Compound & Symmetry & System & Method & Remark & Surface energy [J/m2] \\
\hline
delafossite CoPdO$_{2}$(11$\bar{2}$0) surface & - & 4.2 Å film & DFT-LDA & doubtful: it includes the strain energy of another functional's geometry & 2.07 \\
CdBeO$_{2}$(110) surface & No. 122 & 4.9 Å film & GGA-PBEsol & - & 1.02 \\